Computed values

| Compound | Space group | Case | Theory | Remark | Result | experiment |
|---|---|---|---|---|---|---|
| tetragonal Cs2AuH5 | I4mm | - | PBEsol+D4 | - | hole effective mass mh* harmonically averaged over directions 1.171 mₑ | - |
| trigonal Sn2S3Se | P3m1 | - | r2SCAN+D3(BJ) | - | hole effective mass mh* harmonically averaged over directions 0.515 mₑ | - |
| C10H11NTe | P-1 | at 2 GPa | rVV10 | doubtful: the cell isn't fully relaxed | hole effective mass mh* harmonically averaged over directions 1.962 mₑ | - |
| tetragonal Ca3PbSe4 | P4/mmm | - | TASK | - | hole effective mass mh* harmonically averaged over directions 0.213 mₑ | - |
| monoclinic Al2Ga2STe5 | Cm | - | r²SCAN | - | hole effective mass mh* harmonically averaged over directions 0.625 mₑ | - |
| trigonal Ba2H3Br | P-3m1 | - | GLLB-SC | doubtful | hole effective mass mh* harmonically averaged over directions 0.584 mₑ | - |
| 1T-PtS2 | P-3m1 | +6.75% shear strain between [11-20] and [0001] | r²SCAN | doubtful | hole effective mass mh* harmonically averaged over directions 0.515 mₑ | - |
| orthorhombic In2Ga3P5 | Imm2 | -1.6% biaxial strain in the (100) plane | r2SCAN+D4 | - | hole effective mass mh* harmonically averaged over directions 0.241 mₑ; E_strain 6.239 meV atom⁻¹; average in-plane normal stress (+ tensile, − compressive) -2.867 GPa | - |
| orthorhombic PbI2 (lead diiodide) | Pnma | - | PBEsol | - | hole effective mass mh* harmonically averaged over directions 1.110 mₑ; VRH shear modulus G 2.98 GPa; Young's modulus (Voigt–Reuss–Hill average) 8.10 GPa; νH 0.359; longitudinal wave speed cL in a polycrystal 1.519 km/s | PbI2 (CdI2 type, P-3m1): shear modulus = 6.59 GPa (298 K, Hill average from single-crystal constants, Brillouin scattering), Poisson's ratio = 0.313 (298 K, Hill average from single-crystal constants, Brillouin scattering), longitudinal speed of sound = 1.975 km/s (298 K, Hill average of single-crystal elastic constants, Brillouin scattering) |
| tetragonal MgBeSi2As4 | I-4 | -2% biaxial strain in the (001) plane | LAK | - | hole effective mass mh* harmonically averaged over directions 0.294 mₑ; E_strain 6.866 meV atom⁻¹; average in-plane normal stress (+ tensile, − compressive) -2.578 GPa | - |
| monoclinic Ge4Se3Te | Pm | +0.8% uniaxial strain along [010] | rSCAN | - | hole effective mass mh* harmonically averaged over directions 0.362 mₑ | - |
| tetragonal Pb3O4 (lead tetroxide) | P4_2/mbc | -3.6% uniaxial strain along [110] | PBEsol | - | hole effective mass mh* harmonically averaged over directions 0.977 mₑ; E_strain 5.337 meV atom⁻¹; tension-positive uniaxial stress -2.385 GPa | - |